Calculated properties

compound; theory; formation energy per atom [eV per atom]
alpha-TiPd; DFT-r2SCAN; -0.55
chalcopyrite NaPN2; DFT-r2SCAN; -0.77